Calculated properties

Calculations on Ni(CH<sub>2</sub>CHCH<sub>2</sub>)<sub>2</sub>* dissociating to Ni(CH<sub>2</sub>CHCH<sub>2</sub>)(CH<sub>2</sub>CCH<sub>2</sub>)* and H* on δ-Ni<sub>2</sub>Si(100) (b < a < c), Ni-terminated and precovered with 22.9 Ni/nm² (slab area 1.05 × 10⁻¹⁴ cm² per cell) with r2SCAN+rVV10//rev-vdW-DF2 (remark: the same calculation in rev-vdW-DF2 missed its lab check on clean surfaces' barriers; may include the slab's own magnetism; close to its periodic image, so may depend on the cell's size; an adsorbed state may be short-lived; the program warned about an electronic state; only an estimate, as no saddle converged) yield an activation energy from the adsorbed reactant of 0.90 eV.
Calculations on the reaction (MeCp)* → cyclo[C(CH2)CHCHCHCH]* + H* on Si-terminated ZrSi2(021) (axes c < a < b) with optB88-vdW//rev-vdW-DF2 (remark: the same calculation in rev-vdW-DF2 missed its lab check) yield an activation energy from the adsorbed reactant of 1.11 eV.
Calculations on the reaction Al(N(CH<sub>3</sub>)<sub>2</sub>)3I* → Al(N(CH<sub>3</sub>)<sub>2</sub>)3* + I* on Al/Cu-terminated η2-CuAl(001) (axes b < c < a) with RPBE//rev-vdW-DF2 yield an activation energy from the adsorbed reactant of 0.59 eV.
Calculations on the reaction Co(iPr-amd)2* → Co(iPr-amd)* + iPr-amd* on Si-terminated CoSi2(111) precovered with 5.4 Cl per nm² (1.49 nm² cell, iPr-amd: N,N'-diisopropylacetamidinate) with RPBE//rev-vdW-DF2 (remark: includes a transfer of charge that depends on the cell, and is probably overstated; a lower path may have been missed; may be bound too weakly, as this method favours another spin) yield an activation energy from the adsorbed reactant of 3.52 eV.
Calculations on the reaction Ru(acac)3* → Ru(CH3C(O)CHC(CH2)O)(acac)2* + H* on Ru(10-15) precovered with 1.2 acac per nm² (1.69 nm² cell, acac: acetylacetonate) with rev-vdW-DF2 (remark: this method missed its lab check on clean surfaces' barriers) yield an activation energy from the adsorbed reactant of 0.27 eV, an energy of the activated complex relative to the reactant in the gas phase of -4.31 eV and a ΔE<sub>TS</sub> relative to the clean surface (gas-phase reference for both) of 0.84 eV.
Calculations on the decomposition of CH<sub>3</sub>CH<sub>2</sub>OH* to CH<sub>3</sub>CH<sub>2</sub>O* + H* over Rh(111) in the presence of coadsorbed cyclopentadienyl (Cp) at 1.9 nm⁻² (slab area 1.57 × 10⁻¹⁴ cm² per cell) with r2SCAN+rVV10//rev-vdW-DF2 (remark: the same calculation in rev-vdW-DF2 missed its lab check on clean surfaces' barriers; the slab's lower magnetic state isn't used) yield an activation energy from the adsorbed reactant of 0.65 eV and an E<sub>TS</sub> − E(separately adsorbed products) of 0.94 eV.
Calculations on the Pt(111)-mediated conversion of the SiOC(CH<sub>3</sub>)(CHC(CH<sub>3</sub>)(O)) adsorbate to acetylacetonate and Si adspecies (acac: acetylacetonate) with rev-vdW-DF2 (remark: this method missed its lab check) yield an activation energy from the adsorbed reactant of 0.93 eV.
With rev-vdW-DF2, we obtain for the reaction Hf(CH3)Cp2* → HfCp2* + CH3* on Hf/N-terminated HfN(100) (remark: this method missed its lab check; the saddle has no imaginary mode on a rigid slab) an activation energy from the adsorbed reactant of 0.49 eV.
With r2SCAN+rVV10//rev-vdW-DF2, we obtain for the decomposition of N<sub>2</sub>H<sub>4</sub>* to NH<sub>2</sub>NH* + H* over Mo(321) in the presence of coadsorbed cyclopentadienyl (Cp) at 2.4 nm⁻² (slab area 1.67 × 10⁻¹⁴ cm² per cell) (remark: the same calculation in rev-vdW-DF2 missed its lab check on clean surfaces' barriers; the layer has a lower arrangement that the search missed) an activation energy from the adsorbed reactant of 0.40 eV and an E<sub>TS</sub> − E(separately adsorbed products) of 1.36 eV.
Calculations on the reaction Ir(CH2CHCH2)3* → Ir(CH2CHCH2)2* + CH2CHCH2* on Ir(111) precovered with 7.4 O per nm² (1.61 nm² cell) with r2SCAN+rVV10//rev-vdW-DF2 (remark: the same calculation in rev-vdW-DF2 missed its lab check on clean surfaces' barriers) yield an activation energy from the adsorbed reactant of 0.19 eV.
Calculations on AlClF* dissociation to AlF* + Cl* on the RuAl(110) surface exposing both Al and Ru with RPBE//rev-vdW-DF2 yield an activation energy from the adsorbed reactant of 0.20 eV.
With RPBE//rev-vdW-DF2, we obtain for the reaction AlCpCl2* → AlCpCl* + Cl* on Al/Ir-terminated IrAl(110) (remark: an adsorbate's ring lies on the surface, and has nearly left its metal; the saddle has no imaginary mode on a rigid slab) an activation energy from the adsorbed reactant of 0.43 eV.
Calculations on the surface reaction Si<sub>3</sub>H<sub>8</sub>* → SiH<sub>3</sub>SiHSiH<sub>3</sub>* + H* over NiSi(111) (Ni/Si termination) at an iPr-amd coverage of 1.3 per nm² (1.54 nm² cell, iPr-amd: N,N'-diisopropylacetamidinate) with optB88-vdW//rev-vdW-DF2 (remark: the same calculation in rev-vdW-DF2 missed its lab check on clean surfaces' barriers; an adsorbed state may be short-lived; only a state on top of the layer, and a chemisorbed one may have been missed; it may split as it lands; a lower path, on which other bonds change too, may exist) yield an activation energy from the adsorbed reactant of 0.56 eV.
With RPBE//rev-vdW-DF2, we obtain for the reaction Ti(N(CH3)2)2Cl2* → Ti(N(CH3)2)2Cl* + Cl* on Si-terminated C54-TiSi2(111) precovered with 8.8 Cl per nm² (1.36 nm² cell) (remark: the surface itself rearranges; the layer rearranges into a lower form than its reference; the barrier may be too high, as the path starts above the reactants' lowest state; the saddle has no imaginary mode on a rigid slab; counts from the reactant's rearranged layer; the top may be too high, as its layer is in a higher form than the reactant's; the search may have missed a lower arrangement of the layer; may include a further rebuilding of the surface; the reactant is unbound in this method, so this means little) an activation energy from the adsorbed reactant of 3.28 eV.
Calculations on the reaction Zr(C2H4)CpCl2* → ZrCpCl2* + C2H4* on Al-terminated D023-ZrAl3(110) with RPBE//rev-vdW-DF2 yield an activation energy from the adsorbed reactant of 0.01 eV.
Calculations on the reaction Mo((CH3)3CN)2(N(CH3)2)2* → Mo(CH3C(CH2)(CH3)N)((CH3)3CN)(N(CH3)2)2* + H* on Si-terminated tetragonal MoSi2(112) precovered with 1.8 (CH3)3CN per nm² (slab area 1.65 × 10⁻¹⁴ cm² per cell) with optB88-vdW//rev-vdW-DF2 (remark: the same calculation in rev-vdW-DF2 missed its lab check on clean surfaces' barriers; the surface itself rearranges) yield an activation energy from the adsorbed reactant of 2.08 eV and an energy of the activated complex relative to the reactant in the gas phase of 0.24 eV.
Calculations on Si<sub>2</sub>H<sub>6</sub>* → 2 SiH<sub>3</sub>* on mixed Co/Si-terminated CoSi(100) with 3.4 CH<sub>2</sub>CHCH<sub>2</sub>/nm² preadsorbed (slab area 1.17 × 10⁻¹⁴ cm² per cell) with rev-vdW-DF2 (remark: this method missed its lab check on clean surfaces' barriers; the layer rearranges into a higher form than its reference, and a lower one may exist; an adsorbed state may be short-lived; it may split as it lands; only an estimate, as no saddle converged) yield an activation energy from the adsorbed reactant of 0.94 eV.
With r2SCAN+rVV10//rev-vdW-DF2, we obtain for *Al(CH<sub>2</sub>CHCH<sub>2</sub>)I<sub>2</sub> → *Al(CH<sub>2</sub>CHCH<sub>2</sub>)I + *I on NiAl(100) (Al-terminated) (remark: the same calculation in rev-vdW-DF2 missed its lab check) an activation energy from the adsorbed reactant of 0.08 eV and an energy of the activated complex relative to the reactant in the gas phase of -3.86 eV.
Calculations on bond scission in N(CH<sub>3</sub>)<sub>2</sub>* forming CH<sub>3</sub>NCH<sub>2</sub>* + H* on Al-terminated θ-CuAl<sub>2</sub>(001) after preadsorption of 13.7 O atoms nm⁻² (slab area 1.46 × 10⁻¹⁴ cm² per cell) with optB88-vdW//rev-vdW-DF2 (remark: the same calculation in rev-vdW-DF2 missed its lab check on clean surfaces' barriers; the surface itself rearranges; the layer rearranges into a lower form than its reference; the layer has a lower arrangement that the search missed; the barrier may be too high, as the path starts above the reactants' lowest state; counts from the reactant's rearranged layer; the top may be too high, as its layer is in a higher form than the reactant's; may include a further rebuilding of the surface) yield an activation energy from the adsorbed reactant of 2.35 eV.
With r2SCAN+rVV10//rev-vdW-DF2, we obtain for the reaction SiI* → I* + Si* on Si-terminated Mo5Si3(110) (remark: the same calculation in rev-vdW-DF2 missed its lab check; an earlier saddle may be higher) an activation energy from the adsorbed reactant of 0.17 eV.
Calculations on the splitting of surface-bound OH into adsorbed hydrogen and oxygen atoms on Al-terminated Ni<sub>2</sub>Al<sub>3</sub>(10-11) with rev-vdW-DF2 (remark: this method missed its lab check) yield an activation energy from the adsorbed reactant of 0.83 eV.
Calculations on the reaction C2* → 2 C* on Si/Ti-terminated Ti5Si3(0001) with rev-vdW-DF2 (remark: this method missed its lab check; the program warned about an electronic state; an adsorbed atom has sunk below the surface) yield an activation energy from the adsorbed reactant of 0.37 eV.
With optB88-vdW//rev-vdW-DF2, we obtain for the reaction Hf(CH3O)(MeCp)2(CH3)* → Hf(MeCp)2(CH3)* + CH3O* on Si-terminated HfSi(210) (axes b < c < a) (remark: the same calculation in rev-vdW-DF2 missed its lab check; DFT didn't follow the whole path) an activation energy from the adsorbed reactant of 0.38 eV and an energy of the activated complex relative to the reactant in the gas phase of -1.67 eV.